Calculated properties

Within vdW-DF2, a (001)-oriented surface of Ni-Cu compound Ni2Cu (space group I41/amd, No. 141) (10.5 Å film) is found to have a N(E) within ~0.2 eV of E_F of 1.181 states/eV per atom and a largest atomic spin magnetic moment of 0.569 μ_B.

FeB-type zirconium monogermanide was studied in PBEsol, where its N(E) within ~0.2 eV of E_F equals 0.240 states/eV per atom.

HgZnSeTe (space group Pmn21, No. 31) was studied in PBEsol, where its N(E) within ~0.2 eV of E_F equals 0.019 states/eV per atom, its Hill-averaged shear modulus G_H equals 19.02 GPa, its Young's modulus E in the Hill approximation equals 50.62 GPa, its polycrystalline Poisson's ratio ν (Hill average) equals 0.330, its longitudinal acoustic velocity (polycrystalline average) equals 3.267 km/s and its v_t (polycrystal) equals 1.644 km/s.

Within PBEsol, a (0001) film of Cu-Sn compound Cu3Sn (about 8 Å thick, with In for the outermost Sn) is found to have a N(E) within ~0.2 eV of E_F of 0.445 states/eV per atom.

Within r²SCAN, a (100)-oriented surface of Au-Cu-Zn compound AuCu2Zn (space group I-4m2, No. 119) (9.4 Å film) (remark: doubtful) is found to have a N(E) within ~0.2 eV of E_F of 0.247 states/eV per atom.

Within rev-vdW-DF2, a (100)-oriented surface of Ba-Sr-In compound Ba2SrIn (space group I-4, No. 82) (14.1 Å film) is found to have a N(E) within ~0.2 eV of E_F of 1.360 states/eV per atom.

A (10-11)-oriented surface of Ru-Rh compound Ru2Rh (space group P-3m1, No. 164) (9.2 Å film) was studied in r²SCAN+SOC, where its N(E) within ~0.2 eV of E_F equals 1.337 states/eV per atom.

Within r²SCAN, a (11-20)-oriented surface of mercury phosphide (HgP2) (space group P63/mmc, No. 194) (6.6 Å film) (remark: doubtful) is found to have a N(E) within ~0.2 eV of E_F of 0.359 states/eV per atom.

Within PBEsol, the (10-10) surface of TiPo (space group P63/mmc) (9.7 Å film) is found to have a N(E) within ~0.2 eV of E_F of 1.310 states/eV per atom.

Within MS-PBEl, the Pt-Cu-Ga compound Pt2CuGa (space group I4/mmm, No. 139) is found to have a N(E) within ~0.2 eV of E_F of 0.255 states/eV per atom and a Fermi velocity averaged over the Fermi surface of 9.523 10⁵ m/s.

A (100)-oriented surface of lanthanum platinum germanide (LaPtGe3) (space group I4mm, No. 107) (6.7 Å film) was studied in TM, where its N(E) within ~0.2 eV of E_F equals 0.523 states/eV per atom.

Within HSE06, a (110)-oriented surface of Pt-Cu compound PtCu (space group Pmc21, No. 26) (11.4 Å film) is found to have a N(E) within ~0.2 eV of E_F of 0.452 states/eV per atom.

Within r²SCAN, a (001)-oriented surface of iron palladium antimonide (Fe2Pd8Sb) (space group C2/m, No. 12) (11.8 Å film) is found to have a N(E) within ~0.2 eV of E_F of 0.561 states/eV per atom, a spin polarisation near the Fermi level of -44.33 % and a largest atomic spin magnetic moment of 3.607 μ_B.

scandium hafnium nitride (ScHfN2) (space group P4/mmm, No. 123) was studied in PBEsol, where its N(E) within ~0.2 eV of E_F equals 0.209 states/eV per atom and its Fermi velocity averaged over the Fermi surface equals 9.226 10⁵ m/s.

Within HSE06, the Ir-Ni compound Ir3Ni7 (space group C2/m, No. 12) is found to have a N(E) within ~0.2 eV of E_F of 0.893 states/eV per atom.

A (010)-oriented surface of aluminum bismuth sulfide (AlBiS2) (space group P2/c, No. 13) (10.5 Å film) was studied in PBEsol, where its N(E) within ~0.2 eV of E_F equals 0.121 states/eV per atom.

Within r²SCAN, a (100)-oriented surface of Ta-Nb-Mo compound TaNb6Mo2 (space group C2/m, No. 12) (9.7 Å film) is found to have a N(E) within ~0.2 eV of E_F of 0.936 states/eV per atom.

A (001)-oriented surface of V-Pd compound V4Pd5 (space group I4/mmm, No. 139) (7.4 Å film) was studied in r²SCAN+SOC, where its N(E) within ~0.2 eV of E_F equals 0.870 states/eV per atom.

In the lab, Fe3Sn (D0_19, P63/mmc) shows an ordered moment of 2.27 μB (for Fe, 77 K). the Fe-Sn compound Fe3Sn (space group Pm-3m, No. 221) was studied in TM, where its N(E) within ~0.2 eV of E_F equals 0.683 states/eV per atom, its Fermi velocity averaged over the Fermi surface equals 3.224 10⁵ m/s, its spin polarisation near the Fermi level equals -12.23 % and its largest atomic spin magnetic moment equals 2.360 μ_B.

Within r²SCAN+rVV10, a (10-10)-oriented surface of V-Fe-Pt compound V2FePt6 (space group P-62m, No. 189) (6.4 Å film) (remark: not the ground state) is found to have a N(E) within ~0.2 eV of E_F of 0.860 states/eV per atom, a spin polarisation near the Fermi level of 15.98 % and a largest atomic spin magnetic moment of 3.473 μ_B.

Within HSE06, ruthenium platinum phosphide (RuPtP) (space group F-43m, No. 216) is found to have a N(E) within ~0.2 eV of E_F of 0.267 states/eV per atom and a Fermi velocity averaged over the Fermi surface of 10.72 10⁵ m/s.

A (100)-oriented surface of Ca-Pt-Zn-Al compound CaPtZnAl2 (space group I4mm, No. 107) (8.2 Å film) was studied in LDA, where its N(E) within ~0.2 eV of E_F equals 0.609 states/eV per atom.

A (110)-oriented surface of Co-Pt compound Co2Pt (space group I4/mmm, No. 139) (3.7 Å film) was studied in r²SCAN, where its N(E) within ~0.2 eV of E_F equals 0.674 states/eV per atom, its spin polarisation near the Fermi level equals -58.81 % and its largest atomic spin magnetic moment equals 2.118 μ_B.

A (11-20)-oriented surface of hafnium titanium bismuth phosphide (Hf3TiBi2P2) (space group P3m1, No. 156) (9.4 Å film) was studied in HSE06, where its N(E) within ~0.2 eV of E_F equals 0.306 states/eV per atom.